Calculated properties

According to mTASK, monoclinic Ga2MgSe2S2 (space group No. 5) has an average electron effective mass of 0.27 m_e. At the TASK level, tetragonal In2B3N5 (space group No. 119) (P = 2 GPa) shows an average electron effective mass of 0.25 m_e. At the HSE06+D3 level, trigonal PtSnZrS6 (space group No. 156) (+1% (0001) biaxial strain) shows an average electron effective mass of 0.62 m_e. At the AM05 level, KAuCdS2 (space group P2/c) shows an average electron effective mass of 0.42 m_e.